DFT results

| crystal | case | method | remark | activation energy from the adsorbed state [eV] | ETS relative to the separated reactants [eV] | reverse reaction barrier with the products still adsorbed [eV] | overall barrier including desorption (largest rise from any state to a later one) [eV] |
|---|---|---|---|---|---|---|---|
| α-cristobalite SiO2(101) with 4.9 F per nm² | ligand transfer F* + PCl3 → Cl* + PFCl2, which hands Cl to a top Si atom (originally bonded to 3 O and 1 F), 1.63 nm² cell | ωB97M-V//r2SCAN+rVV10 | r2SCAN+rVV10 missed its lab check on barriers | 2.24 | 1.87 | 1.95 | 2.24 |